| Crystal | Symmetry | Case | Functional | Remark | Result | experiment |
|---|---|---|---|---|---|---|
| TlHgInBrCl5 | #1 | - | LDA | doubtful: it relaxed to a cell whose proportions differ from the given one's by over 8% | hole eff. mass (directional harmonic avg.) 1.091 m_0; enthalpy of mixing ΔH_mix from the P312 end members TlHgInCl6 and TlHgInBr6 -2.642 meV per atom | - |
| W5Mo5Ge6 | #1 | neutral W on the Mo site (W_{Mo}) (6-fold site), 32-atom cell | r2SCAN | - | mean density of states in a window of roughly ±0.4 eV centred on E_F 0.603 states/eV per atom | - |
| Sc2Ga5Al | #55 | neutral Al self-interstitial (Al_{i}), 32-atom cell | r2SCAN | - | mean density of states in a window of roughly ±0.4 eV centred on E_F 0.381 states/eV per atom | - |
| ScNiP | #62 | (100) face, 9.4 Å film | PBEsol | - | mean density of states in a window of roughly ±0.2 eV centred on E_F 0.589 states/eV per atom | - |
| Ga3AlNAs3 | #6 | - | r2SCAN | - | a-axis lattice constant 6.213 angstrom; b 3.748 angstrom; c-axis length 6.596 angstrom | - |
| 2H-SiC | - | Rh-on-Si substitution (Rh_{Si}), 1 in 36 | TPSSh | doubtful | calculated largest gap near E_F 1.444 eV; M_tot per cell 0.500 Bohr magnetons; largest single-site spin moment (m_max) 0.226 Bohr magnetons | undoped SiC (2H, P63mc): band gap = 3.2 eV |
| FeNi5Ga2 | I4/mmm | (100) surface, 3.7 Å film | PBEsol+DMFT | - | largest paramagnetic-state d-shell local moment at long times 2.731 Bohr magnetons; max. instantaneous d moment 2.877 Bohr magnetons | - |
| AgCuAu2Sn2 | #71 | (100) face, 6.0 Å film | WC | doubtful | mean density of states in a window of roughly ±0.2 eV centred on E_F 0.302 states/eV per atom | - |
| AuAg2In | #119 | (100) face, 6.3 Å film | PBEsol | - | surface formation energy 1.0 J m-2 | - |
| Hf2Mn3Ge | P63/mmc | (10-10) surface, 8.5 Å film | r2SCAN | doubtful | workfunction 4.2 eV | - |
| Rh8Cu | I4/mmm | - | PBEsol | - | mean density of states in a window of roughly ±0.2 eV centred on E_F 1.639 states/eV per atom; isotropic shear modulus μ (Hill approximation) 136.3 GPa; VRH Young's modulus 351.1 GPa; single-crystal elastic constant C11 475.9 GPa; single-crystal elastic constant C12 145.2 GPa; single-crystal elastic constant C13 205.6 GPa | - |
| Mg3Y3Zn2Al | P-62m | - | HSE06 | - | mean density of states in a window of roughly ±0.2 eV centred on E_F 0.396 states/eV per atom | - |
| Cd2Zn3S2Te3 | Cm | In substituting for Cd (next to 4 Te), 1 in 6 | LDA | doubtful | M_tot per cell 0.331 Bohr magnetons; largest single-site spin moment (m_max) 0.046 Bohr magnetons | - |
| Sc2Ag3 | #139 | (110) face, 7.4 Å film | r2SCAN | - | mean density of states in a window of roughly ±0.2 eV centred on E_F 0.918 states/eV per atom | - |
| Mg3TaPd4 | #123 | - | PBEsol | - | single-crystal elastic constant C33 156.6 GPa; single-crystal elastic constant C44 82.09 GPa; Hill-averaged Poisson ratio 0.299; longitudinal acoustic velocity (polycrystalline average) 4.739 km s⁻¹; aggregate shear-wave velocity V_S 2.537 km s⁻¹; Debye temperature derived from elastic moduli 338.1 K | - |
| Zr2Ge | #157 | neutral vacancy on the Ge sublattice (V_{Ge}) (site 1 of 2), 27-atom cell | r2SCAN+rVV10 | - | mean density of states in a window of roughly ±0.4 eV centred on E_F 0.788 states/eV per atom | - |
| Mg6CuGa2 | #189 | neutral Ga on the Mg site (Ga_{Mg}) (12-fold site), 27-atom cell | mBEEF | - | mean density of states in a window of roughly ±0.4 eV centred on E_F 0.376 states/eV per atom | - |
| ScCr2Ga4 | #139 | (101) face, 7.8 Å film | PBEsol | doubtful | mean density of states in a window of roughly ±0.2 eV centred on E_F 0.683 states/eV per atom; near-E_F spin polarization -9.09 %; largest single-site spin moment (m_max) 1.133 Bohr magnetons | - |
| LaYNiCu | #38 | neutral Ni on the Cu site (Ni_{Cu}), 24-atom cell | r2SCAN+rVV10 | - | mean density of states in a window of roughly ±0.4 eV centred on E_F 0.779 states/eV per atom | - |
| Ir4Al | #87 | (101) face, 9.7 Å film | HSE06 | - | calculated bandgap energy 0.0 eV | - |
| CaLa9Y2 | #123 | neutral vacancy on the Y sublattice (V_{Y}), 24-atom cell | TM | - | mean density of states in a window of roughly ±0.4 eV centred on E_F 1.565 states/eV per atom | - |
| BaScZn2 | #123 | (110) face, 5.0 Å film | PBEsol | - | surface formation energy 0.8 J m-2 | - |
| Sr2Zr3O8 | #12 | H-on-O substitution (H_{O}) (site 1 of 3), 1 in 16 | r2SCAN | - | substitution energy 6.0 eV | - |
| In3Ga2As3Sb2 | Imm2 | (100) surface, 6.5 Å film | PBEsol | - | surface formation energy 0.5 J m-2 | - |
| InB2As3 | Imm2 | - | PBEsol | doubtful: it relaxed to a cell whose proportions differ from the given one's by over 8% | volume per atom 17 Å3/atom | - |
| CaFe2Si2 | I4/mmm | Al substituting for Si, 1 in 10 | r2SCAN | - | a-axis lattice constant 3.846 angstrom; c-axis length 10.62 angstrom; average distance from the dopant site to its 4 nearest neighbors 2.437 angstrom; relative variation of the volume per atom 0.703 % | - |
| ScRh6As4 | #187 | Sb-on-As substitution (Sb_{As}) (9-fold site), 1 in 12 | r2SCAN+rVV10 | - | mean density of states in a window of roughly ±0.4 eV centred on E_F 0.506 states/eV per atom | - |
| BaCuBi | #187 | (11-20) face, 4.6 Å film | HISS | - | calculated smallest direct gap 1.026 eV | - |
| La5B2N4O2 | #2 | - | LDA | - | mean density of states in a window of roughly ±0.4 eV centred on E_F 0.256 states/eV per atom | - |
| K6CuSi2O8 | #2 | - | PBEsol+DMFT | - | largest paramagnetic-state d-shell local moment at long times 0.806 Bohr magnetons; max. instantaneous d moment 0.919 Bohr magnetons | - |
| HgSnS | #156 | (11-20) face, 3.9 Å film | LDA | - | conduction band minimum below the vacuum level 4.1 eV | - |
| VMo4 | #166 | (0001) face, 13.4 Å film | PBEsol | - | surface formation energy 3.5 J m-2 | - |